Computed values

Ag$_6$SnF$_{12}$ (R$\bar{3}$, No. 148) / r2SCAN / worst-axis resistivity scaling figure of merit ρ$_0$ × λ: 250 ×10⁻¹⁶ Ω m² / transport spin polarization: -100 %
SrCa3Zn8 (R3m) / r2SCAN / worst-axis resistivity scaling figure of merit ρ$_0$ × λ: 12.3 ×10⁻¹⁶ Ω m²
BaYAuSi$_3$ (Fmmm, No. 69) / r2SCAN / worst-axis resistivity scaling figure of merit ρ$_0$ × λ: 41.3 ×10⁻¹⁶ Ω m²
Zr$_5$P$_2$Se$_4$ (R$\bar{3}$m, No. 166) / r²SCAN+rVV10 / worst-axis resistivity scaling figure of merit ρ$_0$ × λ: 189 ×10⁻¹⁶ Ω m²
SrCuGaAl (R3m, No. 160) / r2SCAN / worst-axis resistivity scaling figure of merit ρ$_0$ × λ: 18.6 ×10⁻¹⁶ Ω m²
Ti12Al3Sn (Pmmm) / r2SCAN / worst-axis resistivity scaling figure of merit ρ$_0$ × λ: 17.6 ×10⁻¹⁶ Ω m² / transport spin polarization: -14 %
Ca$_2$LaInO (P4/mmm, No. 123) / r2SCAN / worst-axis resistivity scaling figure of merit ρ$_0$ × λ: 273 ×10⁻¹⁶ Ω m²
CrCo$_2$Ni (R$\bar{3}$m, No. 166) / r2SCAN / worst-axis resistivity scaling figure of merit ρ$_0$ × λ: 13.1 ×10⁻¹⁶ Ω m² / transport spin polarization: -15 %
LaAg$_8$Ga$_4$ (I4/mmm, No. 139) / r2SCAN / worst-axis resistivity scaling figure of merit ρ$_0$ × λ: 18.0 ×10⁻¹⁶ Ω m²
Ta$_4$MoFe$_3$ (Pmmm, No. 47) / r2SCAN / worst-axis resistivity scaling figure of merit ρ$_0$ × λ: 16.8 ×10⁻¹⁶ Ω m²
La$_4$P$_3$Te (P6$_3$/mmc, No. 194) / r²SCAN+rVV10 / worst-axis resistivity scaling figure of merit ρ$_0$ × λ: 258 ×10⁻¹⁶ Ω m²
Sc$_3$Pd$_2$CuAl$_3$ (P$\bar{6}$2m, No. 189) / r2SCAN / worst-axis resistivity scaling figure of merit ρ$_0$ × λ: 21.1 ×10⁻¹⁶ Ω m²
La$_4$ON$_2$ (R$\bar{3}$m, No. 166) / r²SCAN+rVV10 / worst-axis resistivity scaling figure of merit ρ$_0$ × λ: 77.3 ×10⁻¹⁶ Ω m² / transport spin polarization: -22 %
Sr$_2$NiSi (Amm2, No. 38) / r2SCAN / worst-axis resistivity scaling figure of merit ρ$_0$ × λ: 126 ×10⁻¹⁶ Ω m²
Mg2AgIn (I4/mmm) / r2SCAN / worst-axis resistivity scaling figure of merit ρ$_0$ × λ: 11.4 ×10⁻¹⁶ Ω m²
Ca$_2$PtZn$_5$ (Cmcm, No. 63) / r2SCAN / worst-axis resistivity scaling figure of merit ρ$_0$ × λ: 19.4 ×10⁻¹⁶ Ω m²
In$_3$Se (Imm2, No. 44) / r²SCAN+rVV10 / worst-axis resistivity scaling figure of merit ρ$_0$ × λ: 26.4 ×10⁻¹⁶ Ω m²
La8PtAg2 (C2/m) / r2SCAN / worst-axis resistivity scaling figure of merit ρ$_0$ × λ: 35.0 ×10⁻¹⁶ Ω m²
Sr$_2$NiCu$_3$ (Fmmm, No. 69) / r2SCAN / worst-axis resistivity scaling figure of merit ρ$_0$ × λ: 24.7 ×10⁻¹⁶ Ω m²
Pd$_2$B (Pnnm, No. 58) / r2SCAN / worst-axis resistivity scaling figure of merit ρ$_0$ × λ: 22.3 ×10⁻¹⁶ Ω m²
MgNbPt$_6$ (P4/mmm, No. 123) / r2SCAN / worst-axis resistivity scaling figure of merit ρ$_0$ × λ: 20.5 ×10⁻¹⁶ Ω m²
Hf$_2$CuSi (P2$_1$/m, No. 11) / r2SCAN / worst-axis resistivity scaling figure of merit ρ$_0$ × λ: 23.1 ×10⁻¹⁶ Ω m²
Sc$_3$Co$_2$Ru (P4/mmm, No. 123) / r2SCAN / worst-axis resistivity scaling figure of merit ρ$_0$ × λ: 30.2 ×10⁻¹⁶ Ω m²
BaAg$_2$Sb$_2$ (P4/nmm, No. 129) / r²SCAN+rVV10 / worst-axis resistivity scaling figure of merit ρ$_0$ × λ: 72.7 ×10⁻¹⁶ Ω m²